HSE06+SOC gives triclinic STe (#1) a Seebeck coefficient S (undoped, DOS scattering, 900 K) of 24 μV/K.

r2SCAN+SOC gives orthorhombic zirconium trisulphide (ZrS<sub>3</sub>) (#63) (remark: The undoped crystal's own electrons and holes change the coefficient by 10 μV/K or more up to 10¹⁸ per cm³ at 900 K, and the second set's often at heavier doping and lower temperature too. Those values hang on the gap, and on giving electrons and holes the same relaxation time. r2SCAN usually makes a gap too narrow. HSE06 gives these bands a gap of 1.82 eV) a Seebeck coefficient S (undoped, DOS scattering, 600 K) of -944 μV/K.

r2SCAN+SOC predicts that orthorhombic AsNSr<sub>4</sub>Te (#63) (remark: The undoped crystal's own electrons and holes change the coefficient by 10 μV/K or more up to 10¹⁹ per cm³ at 900 K, and the second set's often at heavier doping and lower temperature too. Those values hang on the gap, and on giving electrons and holes the same relaxation time. r2SCAN usually makes a gap too narrow. HSE06 gives these bands a gap of 1.13 eV) has a Seebeck coefficient S (undoped, DOS scattering, 300 K) of -882 μV/K.

r2SCAN+SOC gives C16H8Cl2Cu2N4O2 (P-1) (remark: The undoped crystal's own electrons and holes change the coefficient by 10 μV/K or more up to 10¹⁹ per cm³ at 300 K, up to 10²⁰ at 600 K and up to 10²¹ at 900 K, and the second set's often at heavier doping and lower temperature too. Those values hang on the gap, and on giving electrons and holes the same relaxation time. r2SCAN usually makes a gap too narrow. HSE06 gives these bands a gap of 0.80 eV; The holes are so heavy that they may hop rather than move in bands, which the calculation assumes) a Seebeck coefficient S (undoped, DOS scattering, 300 K) of -17 μV/K.

HSE06+SOC gives orthorhombic barium lead oxide (BaPbO<sub>3</sub>) (#74) a Seebeck coefficient S (undoped, DOS scattering, 300 K) of -801 μV/K, a Seebeck coefficient S (undoped, DOS scattering, 600 K) of -417 μV/K and a Seebeck coefficient S (undoped, DOS scattering, 900 K) of -291 μV/K.

r2SCAN+SOC gives tetragonal Bi<sub>2</sub>OSSr<sub>5</sub> (#123) (remark: The undoped crystal's own electrons and holes change the coefficient by 10 μV/K or more up to 10¹⁸ per cm³ at 900 K, and the second set's often at heavier doping and lower temperature too. Those values hang on the gap, and on giving electrons and holes the same relaxation time. r2SCAN usually makes a gap too narrow. HSE06 gives these bands a gap of 0.90 eV) a Seebeck coefficient S (undoped, DOS scattering, 300 K) of 376 μV/K.

HSE06+SOC gives LaCuSn (P63/mmc) a Seebeck coefficient S (undoped, DOS scattering, 300 K) of 4 μV/K.

HSE06+SOC predicts that orthorhombic Bi<sub>3</sub>Sr<sub>2</sub> (#52) has a Seebeck coefficient S (undoped, DOS scattering, 300 K) of -7 μV/K and a Seebeck coefficient S (undoped, DOS scattering, 600 K) of -7 μV/K.